Pd2SnRuTe6 in P21/m / r²SCAN+rVV10 / atomic volume 25 Å³/atom
TiGe3N5 in R3m / r2SCAN meta-GGA / atomic volume 11 Å³/atom
Pt3C in P21/m / r2SCAN meta-GGA / atomic volume 14 Å³/atom
BaCu6Ga6 in P4/mbm / r2SCAN meta-GGA / atomic volume 16 Å³/atom
In21Ti19N40 in P3, spin-paired calculation / r2SCAN meta-GGA / atomic volume 13 Å³/atom
Zn4AsTeSeI in I-4 / SCAN / atomic volume 26 Å³/atom
BiSb2S5 in Imm2 / r²SCAN+rVV10 / atomic volume 25 Å³/atom
La2MoO5 in P4/m / r2SCAN meta-GGA / atomic volume 15 Å³/atom